| Compound | Symmetry | Method | Lowest q = 0 optical phonon frequency ν_opt (minus sign if imaginary) [cm-1] |
|---|---|---|---|
| NaLiY2Se4 | C2/m | PBEsol | 80.54 |
| PtNiGeSi | Pmc21 | MACE-MPA-0 (machine-learned potential) | 59.51 |
| Ti2Mo2CN3 | Imm2 | MACE-MPA-0 (machine-learned potential) | 120.6 |
| In3Al2P2As3 | Cm | PBEsol | 52.80 |
| AgCuClBr | P3m1 | PET-MAD-S 1.6+D3(BJ) (machine-learned potential) | 15.63 |
| FeCoPtNi | Pmm2 | PET-OMat-S (machine-learned potential) | 112.2 |
| InCu3O2 | R-3m | PBEsol | 74.84 |
| WMoS2Te2 | Cm | PET-OMAD-S+D3(BJ) (machine-learned potential) | 114.7 |